transition-state theory on rev-vdW-DF2//r2SCAN+rVV10 predicts that the reaction [C2H3O2]* + Mo(CO)6 → [C2H3O2]Mo(CO)5* + CO at a full inhibitor layer of acetic acid (bound by AcOH + OH* → C2H3O2* + H2O; 3.4 per nm²) on amorphous SiO$_2$ with 4.1 OH/nm² (lateral cell area 1.45 nm², under 10 Pa of gas) (remark: not checked against measurements; from a constrained structure, not a true saddle; one patch of a glass that a learned potential made; the slab has a lower form; with estimated vibrations) has an Arrhenius activation energy at 250 °C, relative to the adsorbed state of 1.38 eV, a log10 of the forward rate constant from the adsorbed state (s⁻¹) at 250 °C of -0.8, a decadic logarithm of the reverse reaction rate constant, k in s⁻¹, at 250 °C of 6.7 and a base-10 logarithm of the reactive sticking coefficient, 250 °C of -13.0. transition-state theory on HSE06-D3(BJ)//r2SCAN+rVV10 predicts that the reaction [C6H4N3]* + Mo(CO)6 → [C6H4N3]Mo(CO)5* + CO at a full inhibitor layer of benzotriazole (bound by benzotriazole + NH2* → C6H4N3* + NH3; 3.4 per nm²), less one molecule per cell, on a-Si$_3$N$_4$ with 4.3 NH$_2$/nm² and 4.3 NH/nm² (lateral cell area 1.16 nm², under 10 Pa of gas) (remark: not checked against measurements; an unconfirmed saddle; its edge-sharing tetrahedra may be unusually reactive; one patch of a glass that a learned potential made; the slab has a lower form; with estimated vibrations) has an Arrhenius activation energy at 250 °C, relative to the adsorbed state of 1.35 eV, a log10 of the forward rate constant from the adsorbed state (s⁻¹) at 250 °C of -0.2, a decadic logarithm of the reverse reaction rate constant, k in s⁻¹, at 250 °C of 9.7 and a base-10 logarithm of the reactive sticking coefficient, 250 °C of -10.5.